TASK gives the Ca-Cu-In compound CaCu4In in #216 (remark: not checked against measurements) a ballistic conductance per area (across the (001) plane) of 0.596 ×10¹⁵ S/m², a ballistic conductance per area (across the (110) plane) of 0.649 ×10¹⁵ S/m², a ballistic conductance per area (across the (111) plane) of 0.644 ×10¹⁵ S/m² and a ballistic conductance per area (mean over all planes) of 0.632 ×10¹⁵ S/m².

B2GP-PLYP-D3(BJ)//ωB97X-D3(BJ) gives gaseous CoH2Cl (name: chlorodihydridocobalt) (remark: not checked against measurements; a ground state's spin is unsure; a species has a lower, rearranged form; spin-contaminated) a vertical electron affinity of 1.50 eV.

PBE0-D3(BJ)//ωB97X-D3(BJ) gives the gas-phase dissociative electron attachment e⁻ + AlH(PH3) → Al(PH3)⁻ + H (remark: not checked against measurements) a thermochemical threshold energy at 0 K of 2.24 eV.

ωB97M-V without VV10//ωB97X-D3(BJ) predicts that gaseous InBr2 (name: indium dibromide) has a dipole moment of 2.29 D.

r2SCAN+rVV10 predicts that the reaction [C2F3O2]* + Ru(EtCp)2 → EtCp* + [C2F3O2]Ru(EtCp) (Ru(EtCp)2 = bis(ethylcyclopentadienyl)ruthenium) at a full inhibitor layer of CF3COOH (bound by CF3COOH + NH2* → C2O2F3* + NH3; 3.4 per nm²) on amorphous Si3N4 film surface with NH2 and NH site densities of 4.3 and 4.3 nm⁻², respectively (cell footprint 1.16 nm²) (remark: not checked against measurements; a structure isn't fully relaxed; from a constrained structure, not a true saddle; its edge-sharing tetrahedra may be unusually reactive; one patch of a glass that a learned potential made; other bonds change too; the slab has a lower form) has a transition-state energy (relative to the separated reactants) of 5.11 eV and an activation barrier (from the adsorbed state) of 5.89 eV.

rev-vdW-DF2 gives O3 adsorbed on TiN(111), with a full layer of O in the places of the next N, and H on one O in three (coverage 1.08 per nm², reacted: split into O (on Ti) and O2 (on Ti), 1 O-O bond opened) (remark: not checked against measurements; an idealized termination; other products may be lower) a reactive adsorption energy from the gas (negative if exothermic) of -6.71 eV.

HISS predicts that a C dangling bond (backed by three Si, a C adatom over a second-layer C) with N in place of the C near the interface of SiO2 on the polar faces of 4H-SiC (0.4 Å inside the amorphous SiO2 layer from interface 1, which it forms with the Si face ((0001)) of 4H-SiC) (remark: one site in one model; the same calculation in HSE06 missed its lab check) has a transition level above valence band of 4H-SiC (+2/+1) of 0.87 eV.

RPBE//rev-vdW-DF2 gives CH2CHCHCH2O(a) → CH2CHCHCHO(a) + H(a) on the Rh(211) facet an activation barrier from the adsorbed reactant of 0.37 eV.

r2SCAN+rVV10 predicts that one Cu atom on free-standing monolayer 1H-MoS2 with two neighbouring S vacancies in the upper face (at the transition state for passing through) has a deformation energy of the sheet of 4.36 eV.

ωB97M-V//r2SCAN+rVV10 predicts that the reaction O-H* + SiMe2Cl2 → O-SiMe2Cl* + HCl (SiMe2Cl2 = dichlorodimethylsilane) on methylated amorphous SiO2 (a model of SiOCH), with 2.8 Si-CH3 and 1.4 OH per nm² (1.45 nm² cell) (remark: r2SCAN+rVV10 missed its lab check on barriers; one patch of a glass that a learned potential made; the slab may have a lower form) has an activation barrier (from the adsorbed state) of 1.12 eV and a transition-state energy (relative to the separated reactants) of 0.48 eV.

r2SCAN ΔSCF on r2SCAN+rVV10 geometries predicts that a Cl atom (in CH3Cl2Si; bonded to Si, and to Si of the surface) of reacted SiMeCl3 (split into CH3Cl2Si (on Co and Si) and Cl (on Co and Si)) on clean Si-Co-Si trilayer-terminated CoSi2(111) (adsorbed at a surface density of 0.91 × 10¹⁴ per cm²) (remark: its lab check passed, but had no case like this; other products may be lower) has a core-level Cl 2p3/2 binding energy (from the Fermi level, calibrated to one measured line) of 198.99 eV.

r2SCAN+rVV10 gives the 8-formula-unit SrZrO3 perovskite supercell with 6 Ba substituted for Sr (single stress-free SQS cell, P21/m) (remark: not checked against measurements; its symmetry isn't settled) a share of O in the valence band edge of 0.98, a share of Zr in the conduction band edge of 0.87, a share of O in the conduction band edge of 0.06 and a share of Ba in the conduction band edge of 0.05.

HSE06 on r2SCAN+rVV10 geometries gives bulk monoclinic (P21/c) HfO2 (clamped to the polar phase's lattice in its (001) plane, twofold axis a along the polar phase's long axis) (remark: not checked against measurements) a computed band gap of 5.78 eV.

PBE0-D3(BJ)//ωB97X-D3(BJ) gives gaseous HfF4 (name: hafnium tetrafluoride) (remark: not checked against measurements) a vertical ionization energy of 14.44 eV, an adiabatic ionization energy of 13.87 eV, an adiabatic electron affinity of 0.41 eV and an anion vertical detachment energy of 2.17 eV.

transition-state theory on rev-vdW-DF2//r2SCAN+rVV10 predicts that the reaction MoCl5 → MoCl4* + Cl* at a full inhibitor layer of aniline (bound by aniline → C6H6N* + ½ H2; 1.9 per nm²) on bare Ru(0001) (1.57 nm² cell, gas at 10 Pa) (remark: not checked against measurements; an unconfirmed saddle; other bonds change too; the inhibitors move aside, over an unknown barrier; with estimated vibrations) has a log10 of the reverse rate constant in s⁻¹ (400 °C) of 6.6.

GGA-PBEsol predicts that the Pd_i defect in C in #227 (in the most stable geometry along its diffusion pathway) (remark: the same calculation in r2SCAN missed its lab check) has a lowest principal value of the elastic dipole (positive if it expands the crystal) (charge 0) of 43.4 eV, a middle principal value of the elastic dipole (positive if it expands the crystal) (charge 0) of 55.1 eV and a highest principal value of the elastic dipole (positive if it expands the crystal) (charge 0) of 93.8 eV.

RPBE on rescaled r2SCAN geometries predicts that a free-standing 0.22 nm thick (0001) film of Os in #194 (1-atomic-layer slab, [1-100] transport direction, 300 K) (remark: not checked against measurements; the relaxation wasn't fully converged; functionals differ widely on its moments) has a ballistic conductance per width of 10.6 G₀/nm, a ballistic conductance per cross-sectional area of 3.78 ×10¹⁵ S/m², a ratio to the bulk's ballistic conductance per area of 3.38, a ratio to the bulk's conductivity (at the same constant relaxation time) of 3.62 and a share of the ballistic conductance in the majority spin channel of 46 %.

r²SCAN predicts that vacancy-assisted silicon migration in Ni-Al compound NiAl in #221 (occupying the Al lattice site, associated with a missing Al atom) (remark: not checked against measurements) has a solute-vacancy binding energy (positive if they attract) of 0.11 eV.

r2SCAN+rVV10 with PBEsol's Born charges and ε∞ gives SrHfO3 perovskite with 1 Mg on Hf sites and 1 oxygen vacancy per 8 f.u. (lowest-energy configuration found, zero stress, space group P1, pseudocubic axes a ≤ b ≤ c, single-domain response at 0 K and constant strain) (remark: this method missed its lab check) a mean static permittivity of 24.9, a static permittivity along a of 27.2, a static permittivity along b of 24.1 and a static permittivity along c of 23.6.

HSE06 on r2SCAN geometries gives the I1 stacking fault on (0001) in ZnS in P63mc (repeated every 47 Å) a computed band gap without the fault of 3.443 eV.

r²SCAN gives an O atom (bonded to 1 In, 2 Ga and 1 Zn; 3.96 Å from the defect) at interstitial H (charge -1; as a hydroxyl; nearest metals Ga at 2.4 Å, Zn at 2.5 Å, Zn at 2.5 Å, In at 2.6 Å and Ga at 2.8 Å) in amorphous mixed oxide of indium, gallium and zinc in the atomic proportions 1:2:1 (remark: such values missed their lab check; a learned potential made the glass; metals trap two of the electrons, and in HSE06 such forms are almost never as stable as charge +1) a quadrupole coupling C_Q of ¹⁷O of -2.21 MHz and a field-gradient asymmetry η of 0.42.

optB88-vdW//rev-vdW-DF2 gives ScCpCl adsorbed on Sc/Si-terminated ScSi(010) (axes c < a < b) (remark: the same calculation in rev-vdW-DF2 missed its lab check; the program warned about an electronic state) a formation energy (against Sc(s), CH4(g), HCl(g) and H2(g)) of 0.99 eV.

HISS gives the C_Si–Zn_Si complex in diamond cubic Si (total magnetic moment 2 μB for q = 0 and 1 μB for q = -1) (remark: the spin is unsure; from an extrapolated curve; such barriers missed their lab check, and real ones can be far lower) a classical capture barrier from the configuration-coordinate curves (electron capture at charge 0) of 0.46 eV and a classical capture barrier from the configuration-coordinate curves (hole capture at charge -1) of 0.17 eV.

HSE06 ΔSCF on r2SCAN+rVV10 geometries gives a surface Ti atom (bonded to 4 O, and to N of the adsorbate; 1.5 Å below the adsorbate-free surface's top heavy atom) beside the adsorbed product of the step OH* + aniline → NHPh* + H2O on hydroxylated anatase TiO2(001) surface (4.7 terminal OH/nm²) (adsorbed at a surface density of 0.78 × 10¹⁴ per cm²) (remark: the real surface's full reconstruction is left out; its calibration, in a metal, may not carry over; the product may have lower forms; less sure for a transition metal in a compound) a core-level Ti 2p3/2 binding energy (from the vacuum level of the adsorbate-free surface, calibrated to one measured line) of 462.43 eV.